1. amorphous InGaZnO₄, Zn atom (with a share of the trapped electrons; neighbours O at 1.97, 2.04 and 2.12 Å; nearest metal Ga at 2.42 Å; 1.68 Å from the defect) at an O vacancy (charge 0; the missing O was bonded to 1 In, 1 Ga and 1 Zn; nearest metals Zn at 1.7 Å, Ga at 1.7 Å, In at 2.5 Å, Ga at 2.6 Å and In at 2.9 Å): HSE06 on r²SCAN geometries (remark: such values missed their lab check; a learned potential made the glass; includes a lasting rearrangement of the glass) quadrupole coupling C_Q of ⁶⁷Zn 18.2 MHz, field-gradient asymmetry η 0.28